{"formula": "gaseous VOCl3⁺", "case": "doublet, cation of: trichlorooxovanadium", "xc": "ωB97X-D3(BJ)", "maximum bond angle θ(Cl-V-O) [deg]": 112}